Simulation summary

compound; symmetry; case; theory; remark; result
ferroelectric orthorhombic HfO₂; -; point defect Sr_Hf, net spin 1 μB at charge +1 and 0 μB at charge 0; HSE06 hybrid DFT; "the same atoms are lower as another defect; such energies were too low in their lab check"; "vertical emission energy if radiative (electron capture at charge +1) 3.91 eV; vertical photoionization energy (hole release from charge +1) 2.18 eV"
α-quartz SiO2; P3221; Mg on Si's site next to Mg on Si's site, in its lowest form at each charge; r2SCAN meta-GGA; "depends on the cell's size; not checked against measurements"; "relaxation volume (charge 0) 18.2 Å³; slope of the formation energy with tensile biaxial strain in the (001) plane (charge 0) -60 meV/%; slope of the formation energy with tensile strain under uniaxial stress along [100] (charge 0, minimum over orientations) -62 meV/%; slope of the formation energy with tensile strain under uniaxial stress along [100] (charge 0, maximum over orientations) 47 meV/%"